Simulation summary

Crystal  Symmetry  System  Theory  Electron-phonon coupling parameter λ_el-ph
Mo2Sc5C7  Cmmm, no. 65  -  linear response in r²SCAN  0.21
ZrHf2C3  P-3m1, no. 164  -  linear response in r²SCAN  0.18
ZnLa3O  Cmcm, no. 63  spin-orbit: if heavy  linear response in r²SCAN  0.72
ordered ScSe0.75S0.25  R-3m, no. 166  spin-orbit: if heavy  linear response in r²SCAN  0.63
Rh2Cu  P-3m1  -  linear response in r²SCAN  0.29
Ag5Ti2  I4/mmm, no. 139  -  linear response in r²SCAN  0.16
Rh7Nb  Fm-3m, no. 225  -  linear response in r²SCAN  0.38
312 MAX phase Ti3GeC2  -  -  linear response in r²SCAN  0.28
Ti4GeN2  Cmcm, no. 63  -  linear response in r²SCAN  0.33
Cu3GeSe4  I-42m, no. 121  -  linear response in r²SCAN  0.25
CoGe2  Fm-3m  -  linear response in r²SCAN  0.56
Cu5S4  I-42m  -  linear response in r²SCAN  0.32
titanium diarsenide  Pnnm, no. 58  -  linear response in r²SCAN  0.19
IrBaGe3  I4mm, no. 107  -  linear response in r²SCAN  0.39
Al2Ti4ON  P-3m1, no. 164  -  linear response in r²SCAN  0.46
In5Mg6Sr3  Immm, no. 71  -  linear response in PBEsol  0.48
Zr4TiN5  I4/m  -  linear response in r²SCAN  0.978
Pd3YS4  Pm-3n, no. 223  -  linear response in r²SCAN  0.61
RhDySi  Pnma, no. 62  -  linear response in r²SCAN  0.43
Al2Cu3Sc  P63/mmc, no. 194  -  linear response in r²SCAN  0.21
AlBe4Ni  F-43m, no. 216  -  linear response in r²SCAN  0.25
Y3AsSe2  Immm, no. 71  -  linear response in PBEsol  0.38
Al3PdSc3Si2  P-62m, no. 189  -  linear response in r²SCAN  0.40
Sc3As2Se  Immm, no. 71  -  linear response in r²SCAN  0.21
YRhSi  Pnma  -  linear response in r²SCAN  0.39
W3Ta13  Amm2, no. 38  -  linear response in r²SCAN  0.77
Sc4N3  R-3m  -  linear response in r²SCAN  0.18
Ga2Y6N  Fm-3m, no. 225  -  linear response in r²SCAN  0.491
Al3RuSc4  Im-3m, no. 229  -  linear response in PBEsol  0.99
SrRhBe  P4/nmm  -  linear response in r²SCAN  0.18
ZrAs  Fm-3m  -  linear response in r²SCAN  0.91
HfZrN2  R-3m  -  linear response in PBEsol  0.67